Simulation summary

Crystal & Space group & Case & Method & Magnetic moment per atom [μB/atom] \\
\hline
rhombohedral Co$_3$PtRh & #160 & +1.6% biaxial strain in the (0001) plane & r2SCAN+rVV10 & 1.3 \\
MnCoPt & I4mm & +1.5% biaxial strain in the (100) plane, other dimensions held & PBEsol & 0.0 \\